## TaCu3Se3S in R3m
Boltzmann equation in r2SCAN results
off-diagonal fraction κOD/κL at 300 K (BTE, r2SCAN): 1.26 %
κL,max/κL,min at 300 K (r2SCAN, BTE): 1.07
worst-direction phonon thermal conductivity kph at 300 K (Boltzmann transport, r2SCAN): 4.92 W/m-K
mean phonon Γ/ω at 300 K (r2SCAN BTE): 1.86 %
avg. lattice thermal conductivity (LTC) at 300 K with the r2SCAN meta-GGA: 5.14 W/m-K

## Ba3Ta4O12 in Im-3m
Boltzmann equation in r2SCAN results
off-diagonal fraction κOD/κL at 300 K (BTE, r2SCAN): 4.90 %
mean phonon Γ/ω at 300 K (r2SCAN BTE): 1.15 %